r²SCAN gives Mo₆PtGe (space group Pm-3) a mean Bader basin volume (Mo) of 14.7 Å³, a mean Bader basin volume (Pt) of 18.8 Å³ and a mean Bader basin volume (Ge) of 15.4 Å³.
r²SCAN gives Zr2GaBi3 (space group P-4m2) a states at the Fermi level of 0.40 per eV per atom.
r²SCAN shifted to the HSE06 gap gives Rb₂NpTa₃O₁₂ (space group R-3m) a refractive index at long wavelengths of 2.04, an electronic permittivity of 4.16, a refractive index at 589 nm of 2.12, a birefringence at long wavelengths of 0.002, a birefringence at 589 nm of 0.009 and an onset of direct absorption at 1 per μm of 3.37 eV.
r²SCAN predicts that SrCu₂(TeO₃)₂Cl₂ (space group P2₁) has an elastic constant (C46) of 0.3 GPa.
r²SCAN gives Ba₂Mn₃As₂O₂ (space group I4/mmm) a net magnetic moment of 0.00 μB per atom.
r²SCAN+U predicts that Tl₂ZnVF₆ (space group Fm-3m) has a mean Bader charge (Tl) of 0.88 e, a mean Bader charge (Zn) of 1.53 e, a mean Bader charge (V) of 1.62 e and a mean Bader charge (F) of -0.82 e.
r²SCAN+rVV10 predicts that ScCr₂Te₄ (space group C2/m) (remark: metallic, and in good metals electrons carry most of the heat) has a bulk over shear modulus of 1.77, a longitudinal sound speed of 3.94 km/s, a transverse sound speed of 2.24 km/s, a mean sound speed of 2.49 km/s, a Debye temperature of 249 K and a minimum lattice thermal conductivity of 0.53 W/(m K).
r²SCAN shifted to the HSE06 gap predicts that Sr₂Mg(OH)₆ (space group P2₁/c) has a refractive index at long wavelengths of 1.63, an electronic permittivity of 2.66, a refractive index at 589 nm of 1.65, a birefringence at long wavelengths of 0.007, a birefringence at 589 nm of 0.007 and a Abbe number of 66.
r²SCAN predicts that Ag₂ZnIn₂S₅ (space group Cm) has a mean Bader charge (Ag) of 0.42 e, a mean Bader charge (Zn) of 0.97 e, a mean Bader charge (In) of 1.35 e and a mean Bader charge (S) of -0.90 e.
r²SCAN gives CaIrZnAl (space group Amm2) a plasma frequency of 3.70 eV, a rms Fermi velocity of 5.27 ×10⁵ m/s, a resistivity times mean free path of 21.2 ×10⁻¹⁶ Ω m², a lowest plasma frequency of 1.98 eV, a highest plasma frequency of 4.61 eV and a resistivity times mean free path along best axis of 13.7 ×10⁻¹⁶ Ω m².
r²SCAN predicts that Mg6Zn2In (space group Immm) has a reflectance (450 nm) of 85 %, a reflectance (550 nm) of 84 %, a reflectance (633 nm) of 84 % and a reflectance (650 nm) of 84 %.
r²SCAN predicts that glaserite-type Na₂BaMg(PO₄)₂ (space group P-3m1) has a distance to the next valence band of 0.00 eV.
r²SCAN+U shifted to the HSE06 gap predicts that Co2PaUO8 (space group I-4m2) has a computed onset above band gap of 0.42 eV, an onset of direct absorption at 10 per μm of 3.16 eV, a direct absorption at 589 nm of 0.00 per μm and an efficiency of an ideal solar cell 0.5 μm thick by direct absorption of 9.4 %.
r²SCAN+rVV10 gives ordered Rb₀.₇₅K₀.₂₅Br (space group Pm-3m) a mean electron effective mass of 0.39 electron masses.
r²SCAN gives CeNH (space group F-43m) a formation energy of -1.20 eV per atom.
r²SCAN gives Mo2AlSi3 (space group P4mm) a states at the Fermi level per eV per atom of its element (Mo 4d) of 1.06, a states at the Fermi level per eV per atom of its element (Al 3p) of 0.11 and a states at the Fermi level per eV per atom of its element (Si 3p) of 0.070.
r²SCAN+rVV10 predicts that La₄AsSeS₂ (space group P2/m) has a shear modulus of 43.6 GPa, a Young's modulus of 111 GPa, a Poisson ratio of 0.27, a density of 5.95 g/cm³, a hydrostatic bulk modulus of 79.8 GPa and a universal anisotropy index of 1.8.
r²SCAN gives ordered Mn₂FeSn₀.₅Si₀.₅ (space group P-4m2) a magnetisation of 0.028 T and a spin polarisation at Fermi level of 16 %.
r²SCAN gives ThTl (space group Pbcm) a plasma frequency of 1.84 eV, a rms Fermi velocity of 2.17 ×10⁵ m/s, a resistivity times mean free path of 34.2 ×10⁻¹⁶ Ω m², a lowest plasma frequency of 1.24 eV, a highest plasma frequency of 2.35 eV and a resistivity times mean free path along best axis of 21.7 ×10⁻¹⁶ Ω m².
r²SCAN gives Mg₄Rh₅Ir (space group P4/mmm) a mean Bader basin volume (Mg) of 5.1 Å³, a mean Bader basin volume (Rh) of 21.9 Å³ and a mean Bader basin volume (Ir) of 16.4 Å³.
r²SCAN gives ordered ScPtIn₀.₅Al₁.₅ (space group Cm) an absorption of a small sphere in water (400 to 700 nm) of 18 μm²/μm³ and an absorption of a small sphere in water (700 to 1350 nm) of 5.0 μm²/μm³.
HSE gives BaY(PO₄)₂ (space group C2/m) a sizes of the largest moments within atomic spheres (O) of 0.35 μB.
r²SCAN predicts that Ag₆AuSb (space group P-1) has a plasma frequency of 4.75 eV, a rms Fermi velocity of 8.46 ×10⁵ m/s, a resistivity times mean free path of 19.6 ×10⁻¹⁶ Ω m², a lowest plasma frequency of 4.51 eV, a highest plasma frequency of 4.87 eV and a resistivity times mean free path along best axis of 18.3 ×10⁻¹⁶ Ω m².
r²SCAN gives In₈Ga₅Sn (space group I-4) a states at the Fermi level of 0.42 per eV per atom.